At the HSE06 ΔSCF on r2SCAN+rVV10 geometries level, a Ga atom (in C4H10Ga; bonded to 2 C, and to 2 O of the surface) of reacted GaEt3 (split into C4H10Ga (on O) and C2H5CuO (with CuO from the slab, with no bond to the surface)) on bare Cu₂O (111) substrate (surface concentration Γ = 0.81 nm⁻²) (remark: not checked against measurements; another termination may be more stable; the surface is metastable, as it has a lower form; includes a rearrangement of the slab; other products may be lower) shows a core-level Ga 2p3/2 binding-energy shift (relative to Ga bonded to 3 C in gaseous GaEt3) of -0.88 eV.
At the RPBE//r2SCAN+rVV10 level, the etch step *TaF2 + *F → TaF3(g) (the Ta is an adatom, and takes F from the terrace) on Ta(110) at a terrace loading of 7.3 F/nm² (simulation cell with a 1.23 nm² cross-section parallel to the surface) (remark: not checked against measurements) shows an activation barrier of 0.87 eV and a reverse barrier (from an intermediate) of 0.51 eV.
At the ωB97M-V//r2SCAN+rVV10 level, HNMe2 adsorbed on α-quartz SiO2(10-10) with 7.6 vicinal silanols per nm² (associative (non-dissociative) adsorption at 0.76 nm⁻²) (remark: the same calculation in r2SCAN+rVV10 missed its lab check; at best metastable, as a reacted form is lower in r2SCAN+rVV10) shows an adsorption energy (negative if bound) of -0.75 eV.
According to PBEsol on HSE06 geometries, Cl_C-Ti_Si in 4H-SiC (4H, Q = +1, total spin S = 1, k-site C and k-site Si, approximate Cs site symmetry) (remark: the ground state is unsure) has a net spin on all the C atoms of 0.44 electrons, a net spin on all the Cl atoms of 0.06 electrons, a net spin on all the Si atoms of 0.90 electrons and a net spin on all the Ti atoms of 0.59 electrons.